SrPbCl4, film with its surfaces parallel to the (11-20) planes, ≈8-Å-thick layer, film plane {110} in the underlying cubic frame, outermost Pb exchanged for Ca by PBE0@PBE -> electron affinity 1.45 eV